{"compound": "bare Pt(111) slab", "system": "one impact of a neutral 4 eV Xe atom, incident angle 45° (0° = normal), undeflected path 1.34 Å from one Pt and 1.03 Å from a second, both in the top layer, sample at 0 K, depths referenced to the topmost host atom, negative outward", "method": "r2SCAN molecular dynamics", "remark": "one trajectory, not a mean", "gain in potential energy (at 436.1 fs) [eV]": 0.68, "gain in potential energy (at 478.1 fs) [eV]": 0.89}
{"compound": "interstitial N at the coincidence interface of Si-terminated CoSi2(111) with β-Si3N4(0001)", "system": "Γ = 1/0.49 atoms/nm², 4:1 interface supercell, twisted by 0°, Si3N4 lattice strained -1.2% and -1.2%", "method": "DFT (r2SCAN)", "remark": "not checked against measurements; an idealized interface, with no sites tried inside the Si3N4", "segregation energy from an interstitial site in bulk CoSi2 (negative if bound) (most stable site) [eV]": -1.90}
{"compound": "gas-phase dissociative ionization e⁻ + TiCl3(OtBu) → TiCl2(OtBu)⁺ + Cl + 2 e⁻", "method": "r2SCAN-D4//ωB97X-D3(BJ)", "remark": "not checked against measurements", "thermochemical threshold energy at 0 K [eV]": 11.89}
{"compound": "gaseous TaCl5(NH3)", "method": "PBE0-D3(BJ)", "dipole moment [D]": 4.26, "HOMO energy [eV]": -8.49, "calculated HOMO-LUMO gap [eV]": 5.26, "zero-point energy [kJ/mol]": 120.4, "standard entropy at 298 K [J/(mol K)]": 441, "harmonic wavenumber of the strongest infrared band [cm-1]": 356}
{"compound": "HfO2/SiO2/Si(110)", "system": "O atom (bonded to 3 Si at 1.77 to 1.96 Å; 2.0 Å from the defect's centre; 1.0 Å into the amorphous SiO2 from the Si/SiO2 interface at the channel's upper face) at a Si dangling bond (backed by three Si, a centre of the Pb family) (charge +1; 0.5 Å into the Si from the Si/SiO2 interface at the channel's upper face) in a stack", "method": "HSE06 ΔSCF", "remark": "atoms' shifts narrowly missed their lab check; one small model of the interface", "core-level O 1s binding-energy shift (relative to the mean line inside the amorphous SiO2 on the channel's upper face without the defect) [eV]": 1.07}
{"compound": "3-layer stack of MoSi2N4 in AbBcBbA BaAcAaB AbBcBbA stacking", "system": "atomic planes listed from the bottom, A/B/C for anions and a/b/c for cations", "method": "optB86b-vdW", "remark": "not checked against measurements", "spacing between the facing atomic planes of layers 1 and 2 (from the bottom) [Å]": 2.887, "spacing between the facing atomic planes of layers 2 and 3 (from the bottom) [Å]": 2.887}
{"compound": "a-InGaZnO4 model prepared by cooling at 270 K/ps", "system": "O atom (bonded to 2 In and 2 Ga; 3.79 Å from the defect) at an O vacancy (charge +2; the missing O was bonded to 3 In; nearest metals In at 2.3 Å, In at 2.5 Å, In at 2.7 Å, In at 3.2 Å and Ga at 3.5 Å)", "method": "DFT (r2SCAN)", "remark": "such values missed their lab check; a learned potential made the glass", "quadrupole coupling C_Q of ¹⁷O [MHz]": 2.81, "field-gradient asymmetry η": 0.63}
{"compound": "niobium arsenide", "space_group": "I41md, no. 109", "system": "free-standing 0.59 nm thick (001) film, non-symmetric slab, 4 layers of atoms, niobium-terminated upper face decorated with ordered nitrogen adatoms at an areal density of 8.3 nm⁻²", "method": "DFT (r2SCAN)", "height of N above the film's highest atom [Å]": 0.96, "shortest distance from adsorbed N to Nb [Å]": 1.98}